Task: estimate the DFT-PBEsol result for Rb<sub>2</sub>AuBr in R3m (fixed Rb<sub>2</sub>AuI cell).
Answer: calculated band gap 2.69 eV

Q: What does DFT (LDA) give for Nb<sub>3</sub>V<sub>2</sub>Ge in Cmmm?
A: The calculated band gap is 0.00 eV.

Task: estimate the r2SCAN+SOC result for Zr<sub>3</sub>TiV<sub>2</sub>C<sub>6</sub> in P3m1.
Answer: atomic volume 11.2 Å³/atom

Task: estimate the TASK result for ordered Ba<sub>0.75</sub>Ca<sub>0.25</sub>Se in P4/mmm (under uniaxial strain of -4.5% in the [110] direction).
Answer: calculated minimum direct band gap 3.136 eV

Task: estimate the PET-OMat-S (machine-learned potential) result for Ca<sub>6</sub>Te<sub>2</sub>S<sub>3</sub>Se in C2.
Answer: lowest zone-centre optic mode frequency (negative when imaginary) 84.71 1/cm

Task: estimate the r2SCANh+SOC result for BaCaBeSb<sub>2</sub> in Cmc2<sub>1</sub>.
Answer: calculated minimum direct band gap 0.931 eV

Q: What does DFT (LDA) give for HfZrTa<sub>2</sub>Si<sub>2</sub> in Fmm2?
A: The DOS near E<sub>F</sub> (about ±0.2 eV) is 0.519 states/eV per atom.

Task: estimate the r2SCAN0+SOC result for Ca<sub>2</sub>MgNP in P4/mmm.
Answer: atomic volume 18.5 Å³/atom

Task: estimate the GW (G0W0@PBEsol) result for ordered Si<sub>0.5</sub>Ge<sub>0.5</sub> in P3m1 (at p = 6 GPa).
Answer: calculated minimum direct band gap 1.525 eV

Task: estimate the PET-MAD-S 1.6 (machine-learned potential) result for MgScHf2N in P4/mmm.
Answer: atomic volume 17.7 Å³/atom

Task: estimate the DFT-PBEsol result for Mg<sub>2</sub>CdZnSe<sub>4</sub> in P-42m.
Answer: atomic volume 25.7 Å³/atom

Q: What does rVV10 give for CaOCl in C2/m (remark: doubtful)?
A: The m<sub>e</sub>* is 1.32 m0.

Task: estimate the DFT-HSE06 result for IrRhIn<sub>2</sub> in Fm-3m.
Answer: calculated band gap 0.00 eV

Task: estimate the DFT-r2SCAN result for NaCuHgHfSSe<sub>3</sub> in P1.
Answer: mass density 5.787 g/cc, mean nearest-neighbour (NN) spacing 2.451 Å, unit-cell parameter a 5.941 Å, unit cell dimension b 6.026 Å, lattice constant c 7.175 Å and average distance from the Hf site to its 4 nearest neighbors 2.494 Å

Q: What does DFT-HSE06 give for AuPdIn<sub>2</sub> in Pm (remark: doubtful)?
A: The mean Fermi velocity ⟨v<sub>F</sub>⟩ is 9.716 10⁵ m/s.

Task: estimate the DFT-PBEsol result for CoNiB<sub>2</sub> in Amm2 (at p = 4 GPa).
Answer: electron-phonon coupling constant λ 0.342 and mean free path l<sub>e</sub> of conduction electrons at room temperature 6.241 nm

Task: estimate the DFT-r2SCAN result for MoCr<sub>7</sub> in I4/mmm.
Answer: unit-cell parameter a 4.068 Å, lattice constant c 11.52 Å, mass density 8.012 g/cc, mean nearest-neighbour (NN) spacing 2.476 Å, minimum first-shell coordination distance d<sub>min</sub> of Mo 2.513 Å and largest Mo–ligand distance in the first coordination shell 2.513 Å

Task: estimate the HSE06+D3(BJ) result for BiSbAlS<sub>4</sub>Cl in Cm.
Answer: atomic volume 20.8 Å³/atom

Task: estimate the DFT-r2SCAN result for In2Au2Pd in P-3m1.
Answer: atomic volume 20.5 Å³/atom

Task: estimate the HSE06+D3(BJ) result for NbSn<sub>3</sub>S<sub>2</sub>Se<sub>6</sub> in P3m1 (fixed NbMo<sub>3</sub>S<sub>2</sub>Se<sub>6</sub> cell).
Answer: calculated band gap 0.00 eV

Q: What does HISS give for Sr<sub>4</sub>Au<sub>4</sub>AsP<sub>3</sub> in Imm2?
A: The calculated band gap is 0.76 eV.

Task: estimate the MACE-MPA-0 (machine-learned potential) result for CaAuAg in Imma.
Answer: G<sub>H</sub> 18.91 GPa, modulus of elasticity (Hill average) 50.86 GPa, Poisson's ratio (Hill) 0.345, v<sub>L</sub> (polycrystal) 3.048 km/s, transverse wave speed c<sub>T</sub> in a polycrystalline solid 1.484 km/s and Debye characteristic temperature from elastic data 176.5 K

Q: What does DFT-r2SCAN give for Zn<sub>2</sub>CdHgS<sub>3</sub>Se in Pm?
A: The orientationally averaged effective hole mass (harmonic average) is 0.318 m0, the highest Gamma-point phonon wavenumber of the calculated cell is 312.6 1/cm and the energy relative to the composition-weighted average of Cd<sub>3</sub>HgS<sub>3</sub>Se and Zn<sub>3</sub>HgS<sub>3</sub>Se in their Pm forms is -5.770 meV atom⁻¹.

Task: estimate the rev-vdW-DF2 result for CaSb<sub>2</sub>S<sub>4</sub> in R-3m.
Answer: ΔE<sub>f</sub> -0.89 eV/atom

Q: What does PET-OMat-S+D3(BJ) (machine-learned potential) give for KCdP in P4/nmm?
A: The c<sub>44</sub> is 13.24 GPa, the Poisson's ratio (Hill) is 0.273, the v<sub>L</sub> (polycrystal) is 3.844 km/s, the transverse wave speed c<sub>T</sub> in a polycrystalline solid is 2.149 km/s and the Debye characteristic temperature from elastic data is 243.8 K.

Task: estimate the DFT-PBEsol result for Sc<sub>3</sub>CoPt<sub>2</sub> in P4/mmm.
Answer: atomic volume 16.5 Å³/atom

Q: What does QSGW give for CsLi<sub>2</sub>As in R-3m?
A: The calculated minimum direct band gap is 1.941 eV.

Q: What does DFT-HSE06 give for FePtNi<sub>10</sub> in C2/m (ε = -2.4% along [010], all other strain components zero)?
A: The net magnetic moment μ is 1.04 μB per atom.

Q: What does DFT-PBEsol give for Mg<sub>2</sub>Sn<sub>2</sub>Se<sub>3</sub>Te in Cm (under biaxial strain of -1% in the (100) plane)?
A: The calculated minimum direct band gap is 0.694 eV.

Task: estimate the DFT-PBEsol result for CaLaSi<sub>2</sub> in Cmcm.
Answer: atomic volume 24.0 Å³/atom

Q: What does DFT-r2SCAN give for CsRbAgSb in Ama2 (under biaxial strain of +3% in the (001) plane) (remark: without LO-TO splitting)?
A: The highest phonon wavenumber at q = 0 (without LO–TO splitting) is 176 1/cm.

Task: estimate the PBEsol+DMFT result for Sn<sub>2</sub>PdTeS<sub>4</sub>Se in P1.
Answer: largest local d moment surviving at long times in the paramagnet 0.019 μ_B and maximum instantaneous local moment of a d shell 0.951 μ_B